Calculated properties

HISS gives V_N near the SiO2/Si3N4 interface (1.8 Å into the amorphous Si3N4 from interface 1) (remark: one site in one model; a metastable level in HSE06; the defect moves or rebonds away from this site; the same calculation in HSE06 missed its lab check) a thermodynamic charge-state transition energy (+1/0) measured from the valence band top of amorphous Si3N4 of 2.96 eV and a thermodynamic charge-state transition energy (0/-1) measured from the valence band top of amorphous Si3N4 of 3.07 eV.